Simulation summary

r²SCAN predicts that VZn7 in Fm-3m has an electron-phonon resistivity at 300 K of 11.6 micro-ohm cm.